First-principles data

| Compound | Symmetry | Method | Total magnetic moment per atom [μB/atom] |
|---|---|---|---|
| FeGe₂Sc₂ | #12 | r2SCAN meta-GGA | 0.00 |